Computed values

Within HSE06 ΔSCF, an O atom (bonded to 1 H at 1.00 Å, 1 Ga at 1.90 Å and 1 Zn at 1.95 Å; bonded to the added H; 1.5 Å into the amorphous InGaZnO4 from the interface) at an O vacancy with added 2 H (charge +2; 1.7 Å into the amorphous InGaZnO4 from the interface) in a stack of a-Al<sub>2</sub>O<sub>3</sub>/a-InGaZnO<sub>4</sub> stack (remark: atoms' shifts narrowly missed their lab check; one small model of the interface) is found to have a core-level O 1s binding-energy shift (relative to the mean line inside the amorphous InGaZnO4 without the defect) of 2.07 eV.
Within r2SCAN+rVV10, Mg_2 supported on Si(100)(2×1)-H, two H per dimer (one on each dimer atom) (prior to any reaction with the substrate) (remark: this method missed its lab check) is found to have an energy of the heaped or upright form less the flat-lying form of 0.17 eV.
Within ωB97M-V/SMD//B3LYP-D4, the first intermediate in the cleavage of the Si–O bond of the SiO<sub>2</sub> cluster model SiF<sub>3</sub>-OSi(OH)<sub>3</sub> by H<sub>3</sub>PO<sub>4</sub> in aqueous solution (4 further explicit waters, etchant at 1 mol/L, associative path; at this point: adduct) is found to have a Si-O Wiberg bond order (bond to the leaving group) of 0.67, an intrinsic atomic orbital charge on the central Si of 2.03 e and an intrinsic atomic orbital charge on the leaving O of -1.02 e.
The reaction Pd(THF)* + 2 Cl* → Pd vacancy + PdCl2(THF)(g) at a top Pd atom (originally bonded to 4 Cl) on α-PdCl<sub>2</sub>(110) (surface area of 1.55 nm² per cell) was studied in HSE06-D3(BJ)//r2SCAN+rVV10 (remark: not checked against measurements; a state may be metastable), where its desorption energy of the etch product equals 4.31 eV.
Within LDA, SnSSe (Se/Sn/S, bottom to top) atop monolayer SnS<sub>2</sub>, AbC BaC stacking (sites labeled bottom to top, uppercase for anions and lowercase for cations, strained to the same lattice parameter) (remark: not checked against measurements) is found to have a valence band maximum relative to the vacuum above of -6.304 eV and a conduction band minimum relative to the vacuum above of -5.721 eV.
Within GGA-PBEsol, the band of the C-C stretch of CH bonded to two C and Ru (mixed with the bend of CH bonded to two C and Ru; the highest in wavenumber of 3 such; 2 modes per cell) at the reacting site before the step C5H5* → C5H4* + H* (earlier: Cp is adsorbed alone) on bare Ru(0001) (1.0 nm² cell) (remark: such values missed their lab check in r2SCAN+rVV10) is found to have a harmonic wavenumber (intensity-weighted mean) of 1271 cm-1.
Tc<sub>Sn</sub> in rutile SnO<sub>2</sub> (charge +2, spin 1/2, about D2h symmetry, nucleus: Sn with 6 O at 2.04 to 2.17 Å, 3.76 Å from the atom with the most spin, mean of 4 alike) was studied in PBEsol on HSE06 geometries (remark: the isotropic part lacks core polarization), where its isotropic ¹¹⁹Sn hyperfine coupling a equals -80.4 MHz and its axial ¹¹⁹Sn hyperfine coupling b (A∥ = a + 2b) equals -5.03 MHz.
The band of the symmetric C-H stretch of CH3 bonded to Pt (3 modes per cell) at the reacting site after the step Pt(MeCp)Me3 → C9H15Pt* + H* (Pt(MeCp)Me3 dissociates at a C-H bond of the ring's methyl) on uncovered (111) face of iridium (in-plane cell area of 1.0 nm²) was studied in r2SCAN+rVV10 (remark: such values missed their lab check in r2SCAN+rVV10; the product may have lower forms), where its harmonic wavenumber (intensity-weighted mean) equals 3014 cm-1, its anharmonic wavenumber (Morse estimate) equals 2884 cm-1 and its harmonic wavenumber with D in place of H equals 2154 cm-1.
Within binary-encounter-Bethe (BEB) theory on G0W0 levels//ωB97X-D3(BJ), gaseous CoCl2(NH3) (name: amminedichlorocobalt) (remark: not checked against measurements) is found to have a peak total electron-impact ionization cross section of 13.2 Å² and an electron energy at the peak of the ionization cross section of 81 eV.
A C atom (bonded to 2 H and 2 C) of intact adsorbed (3-dimethylaminopropyl)dimethylindium on amorphous InGaZnO4 with 6.9 OH per nm² (coverage 0.86 per nm²) was studied in r2SCAN ΔSCF on r2SCAN+rVV10 geometries (remark: not checked against measurements; one small patch, and a learned potential made the glass; the surface is metastable, as it has a lower form; partly dissociated, with a bond stretched by over 18%; a bond of the surface opens), where its core-level C 1s binding-energy shift (relative to C bonded to 2 H and 2 C in gaseous InMe2(dmp)) equals -0.83 eV, its initial-state part of the C 1s shift (relative to C bonded to 2 H and 2 C in gaseous InMe2(dmp)) equals 0.08 eV and its final-state (screening) part of the C 1s shift (relative to C bonded to 2 H and 2 C in gaseous InMe2(dmp)) equals -0.91 eV.
The S PKA in MoS<sub>2</sub> (2H stacking, CN = 3 (Mo), 150-atom cell, 0 K, cell parameters from r2SCAN+rVV10, launched in the [-0.18 -0.82 1 0.12] direction, 50° off the nearest bond, miss distance 0.8 Å from the Mo atom 3.9 Å in front, one MD trajectory, 24.8 eV PKA) was studied in r2SCAN molecular dynamics, where its distance of the struck atom from its site (at 38.94 fs) equals 2.88 Å, its distance of the struck atom from its site (at 59.2 fs) equals 3.42 Å, its distance of the struck atom from its site (at 89.38 fs) equals 3.80 Å, its distance of the struck atom from its site (at 132.53 fs) equals 3.86 Å, its distance of the struck atom from its site (at 197.31 fs) equals 4.24 Å and its distance of the struck atom from its site (at 299.04 fs) equals 5.22 Å.
a single Au adatom at a type-A step edge (square microfacet) of Zn(0001) was studied in RPBE (remark: the same calculation in r2SCAN+rVV10 missed its lab check on barriers), where its hopping barrier on the upper terrace equals 0.125 eV, its hopping barrier along the step's foot equals 0.303 eV, its barrier for descending the step by a hop, from its upper edge equals 0.010 eV and its Ehrlich-Schwoebel barrier by a hop (descent saddle less terrace saddle) equals -0.157 eV.
Fe<sub>Si</sub> in Mo<sub>3</sub>Si in Pm-3n, No. 223 was studied in r²SCAN (remark: not checked against measurements), where its solution energy (against bulk Fe and bulk Si) equals 1.66 eV.
The (N<sub>O</sub> + N<sub>O</sub>) complex in cubic Y<sub>2</sub>O<sub>3</sub> in Ia-3, No. 206 (charge -1, spin 1/2, about C2 symmetry, nucleus: O with 4 Y at 2.25 to 2.37 Å, 2.97 Å from the atom with the most spin, mean of 2 alike) was studied in HSE (remark: this charge is never the stable one), where its principal ¹⁷O hyperfine value (smallest in size) equals 0.04 MHz, its principal ¹⁷O hyperfine value (middle in size) equals 0.13 MHz, its principal ¹⁷O hyperfine value (largest in size) equals -3.84 MHz and its core-polarization part of the isotropic ¹⁷O hyperfine coupling equals 0.90 MHz.
the reaction PH3* → PH2* + H* on Al/Ru-terminated RuAl(110) was studied in r2SCAN+rVV10//rev-vdW-DF2 (remark: the same calculation in rev-vdW-DF2 missed its lab check; the saddle is mainly another motion than the bond's breaking; the slab's lower magnetic state isn't used), where its activation barrier from the adsorbed reactant equals 0.04 eV and its energy of the transition state relative to the gas-phase reactant equals -1.87 eV.
Within PBE0-D3(BJ)//ωB97X-D3(BJ), the gas-phase ligand exchange InF3 + Si(CH3)3(N(CH3)2) → In(N(CH3)2)F2 + SiF(CH3)3 (remark: not checked against measurements) is found to have a reaction enthalpy at 298 K of -67.3 kJ/mol.